AsIn₃Se₄Zn [P1], ordering with P1 symmetry, 39% of pairs unlike
functional: hybrid DFT (HSE06)
formation energy from the elements: -0.6 eV per atom

CdMgO₆Zn₄ [Cm]
functional: MACE-MPA-0 (machine-learned potential)
G_H: 34.18 GPa
E_Hill: 93.36 GPa
Voigt-Reuss-Hill Poisson ratio ν_VRH: 0.366
longitudinal sound velocity v_l (polycrystalline): 5.543 km/s
transverse elastic wave velocity in the polycrystal: 2.551 km/s
elastic Debye temperature θ_D: 363.7 K